compound; space group; theory; result
rhombohedral yttrium silver oxide YAgO2; R-3m; HSE; calculated band-gap energy 2.67 eV
tetragonal Dy-Cu-Zn-Al compound DyCuZnAl2; I4mm; GGA-PBEsol; "shear modulus 54 GPa; Young's modulus 136 GPa"